amorphous In-Ga oxide (In:Ga = 1:2), Ga atom (neighbours O at 1.84, 1.95, 1.99 and 2.02 Å; H at 1.71 Å; nearest metal Ga at 2.97 Å; 1.71 Å from the defect) at an O vacancy holding one H (charge +1; as H on metal; the missing O was bonded to 3 In and 1 Ga; nearest metals Ga at 1.9 Å, In at 2.1 Å, In at 2.3 Å, In at 2.7 Å and In at 3.6 Å); LAK on r2SCAN geometries (remark: such values missed their lab check; a learned potential made the glass); NQCC C_Q for Ga-71 -7.3 MHz; quadrupolar asymmetry parameter ηQ 0.68
a-InGaZnO (In:Ga:Zn = 1:4:1), Ga atom (neighbours O at 1.83, 1.84 and 1.89 Å; H at 1.56 Å; nearest metal Ga at 3.12 Å; 1.5 Å from the defect) at an O vacancy holding two H (charge +2; as one H on metal and a hydroxyl; the missing O was bonded to 3 Ga; nearest metals Ga at 1.5 Å, Zn at 2.9 Å, Ga at 3.0 Å, Ga at 3.0 Å and Ga at 3.0 Å); LAK on r2SCAN geometries (remark: such values missed their lab check; a learned potential made the glass; includes a lasting rearrangement of the glass); NQCC C_Q for Ga-71 -19.5 MHz; quadrupolar asymmetry parameter ηQ 0.46
a-GaZnO (Ga:Zn = 1:2), Ga atom (bonded to 4 O; 3.40 Å from the defect) at an O vacancy holding one H (charge -1; as H on metal; the missing O was bonded to 2 Ga and 1 Zn; nearest metals Zn at 1.8 Å, Ga at 1.9 Å, Ga at 2.1 Å, Zn at 2.7 Å and Ga at 3.4 Å); LAK on r2SCAN geometries (remark: such values missed their lab check; a learned potential made the glass; metals trap two of the electrons, and in HSE06 such forms are almost never as stable as charge +1); NQCC C_Q for Ga-71 -11.8 MHz
a-InGaO (In:Ga = 1:5), Ga atom (bonded to 4 O; 3.83 Å from the defect) at an O vacancy holding one H (charge +1; as H on metal; the missing O was bonded to 3 Ga; nearest metals Ga at 2.0 Å, Ga at 2.1 Å, Ga at 2.2 Å, In at 3.5 Å and In at 3.7 Å); LAK on r2SCAN geometries (remark: such values missed their lab check; a learned potential made the glass; the sign means little, as η is near 1); NQCC C_Q for Ga-71 15.5 MHz
a-InGaO (In:Ga = 1:1), Ga atom (bonded to 4 O; 3.79 Å from the defect) at an O vacancy holding one H (charge +1; as H on metal; the missing O was bonded to 3 In and 1 Ga; nearest metals Ga at 1.9 Å, In at 2.3 Å, In at 2.6 Å, In at 2.7 Å and Ga at 3.6 Å); LAK on r2SCAN geometries (remark: such values missed their lab check; a learned potential made the glass); NQCC C_Q for Ga-71 17.9 MHz
a-InGaZnO (In:Ga:Zn = 2:3:1), Ga atom (with a share of the trapped electrons; neighbours O at 1.87, 1.91 and 1.94 Å; nearest metal Ga at 2.39 Å; 4.64 Å from the defect) at interstitial H (charge -1; as a hydroxyl; nearest metals Ga at 2.3 Å, Zn at 2.5 Å, In at 2.6 Å, Ga at 3.1 Å and In at 3.1 Å); r2SCAN meta-GGA (remark: such values missed their lab check; a learned potential made the glass; metals trap two of the electrons, and in HSE06 such forms are almost never as stable as charge +1; includes a lasting rearrangement of the glass); NQCC C_Q for Ga-71 -27.0 MHz; quadrupolar asymmetry parameter ηQ 0.47
a-GaZnO (Ga:Zn = 5:1), Ga atom (bonded to 4 O; 3.37 Å from the defect) at interstitial H (charge -1; as H on metal; nearest metals Ga at 1.7 Å, Ga at 1.9 Å, Ga at 2.7 Å, Ga at 3.3 Å and Ga at 3.4 Å); HSE06 on r2SCAN geometries (remark: such values missed their lab check; a learned potential made the glass; usually not the lowest form at this charge; the sign means little, as η is near 1); NQCC C_Q for Ga-71 9.5 MHz
amorphous-phase Ga2O3, Ga atom (bonded to 4 O at 1.83 to 1.92 Å) (the higher in coupling of 2 such), defect-free quenched configuration #6; LAK on r2SCAN geometries (remark: such values missed their lab check; a learned potential made the glass); NQCC C_Q for Ga-71 32.6 MHz
a-InGaZnO (In:Ga:Zn = 1:3:6), Ga atom (with a share of the trapped electrons; neighbours O at 1.85, 1.88 and 1.90 Å; nearest metal Zn at 2.38 Å; 2.46 Å from the defect) at an O vacancy holding one H (charge -1; as H on metal; the missing O was bonded to 2 Ga and 1 Zn; nearest metals Ga at 1.7 Å, Zn at 1.9 Å, Ga at 2.5 Å, Zn at 3.2 Å and Ga at 3.3 Å); r2SCAN meta-GGA (remark: such values missed their lab check; a learned potential made the glass; it may ionize in a larger cell; metals trap two of the electrons, and in HSE06 such forms are almost never as stable as charge +1); NQCC C_Q for Ga-71 11.2 MHz; quadrupolar asymmetry parameter ηQ 0.74
a-InGaZnO (In:Ga:Zn = 3:2:1), Ga atom (bonded to 4 O; 3.38 Å from the defect) at interstitial H (charge +1; as a hydroxyl; nearest metals Ga at 2.5 Å, In at 2.7 Å, Zn at 2.8 Å, Ga at 3.1 Å and In at 3.1 Å); HSE06 on r2SCAN geometries (remark: such values missed their lab check; a learned potential made the glass; includes a lasting rearrangement of the glass); NQCC C_Q for Ga-71 -21.7 MHz
a-InGaZnO (In:Ga:Zn = 5:1:3), Ga atom (with a share of the trapped electrons; neighbours O at 1.84, 1.92 and 1.98 Å; nearest metal In at 2.86 Å; 1.84 Å from the defect) at an O vacancy holding one H (charge -1; as H on metal; the missing O was bonded to 2 In, 1 Ga and 1 Zn; nearest metals Ga at 1.8 Å, In at 2.1 Å, In at 2.2 Å, Zn at 2.2 Å and In at 3.5 Å); HSE06 on r2SCAN geometries (remark: such values missed their lab check; a learned potential made the glass; it may ionize in a larger cell; metals trap two of the electrons, and in HSE06 such forms are almost never as stable as charge +1); NQCC C_Q for Ga-71 -20.6 MHz; quadrupolar asymmetry parameter ηQ 0.62
a-InGaZnO (In:Ga:Zn = 5:1:6), Ga atom (bonded to 4 O; 2.71 Å from the defect) at interstitial H (charge +1; as a hydroxyl; nearest metals Zn at 2.4 Å, Zn at 2.4 Å, In at 2.6 Å, Ga at 2.7 Å and In at 2.9 Å); HSE06 on r2SCAN geometries (remark: such values missed their lab check; a learned potential made the glass); NQCC C_Q for Ga-71 9.2 MHz
amorphous Ga-Zn oxide (Ga:Zn = 1:1), Ga atom (bonded to 4 O at 1.82 to 1.86 Å), defect-free, quenched sample 7; r2SCAN with semicore states (remark: such values missed their lab check; a learned potential made the glass); NQCC C_Q for Ga-71 8.1 MHz
a-InGaZnO (In:Ga:Zn = 1:2:1), Ga atom (bonded to 4 O; to 5 O without the defect; 2.28 Å from the defect) at an O vacancy (charge +2; the missing O was bonded to 1 In, 2 Ga and 1 Zn; nearest metals In at 2.2 Å, Ga at 2.3 Å, Ga at 2.3 Å, Zn at 2.4 Å and Ga at 3.2 Å); HSE06 on r2SCAN geometries (remark: such values missed their lab check; a learned potential made the glass; includes a lasting rearrangement of the glass); NQCC C_Q for Ga-71 -10.4 MHz
a-InGaO (In:Ga = 2:1), Ga atom (bonded to 4 O at 1.82 to 1.94 Å) (the higher in coupling of 2 such), defect-free quenched configuration #5; LAK on r2SCAN geometries (remark: such values missed their lab check; a learned potential made the glass); NQCC C_Q for Ga-71 26.9 MHz
a-GaZnO (Ga:Zn = 2:1), Ga atom (bonded to 5 O; 3.19 Å from the defect) at interstitial H (charge -1; as H on metal; nearest metals Zn at 1.6 Å, Ga at 1.8 Å, Ga at 2.9 Å, Zn at 3.1 Å and Zn at 3.2 Å); r2SCAN meta-GGA (remark: such values missed their lab check; a learned potential made the glass; usually not the lowest form at this charge); NQCC C_Q for Ga-71 -15.0 MHz; quadrupolar asymmetry parameter ηQ 0.56